## bcc Mo Σ13(510)[001] symmetric tilt GB with Mn solute, substituting for Mo, 1.32 solute atoms per nm²
LDA results
remark: the functionals differ on the solute's moment
moment on the Mn solute atom: 0.00 μB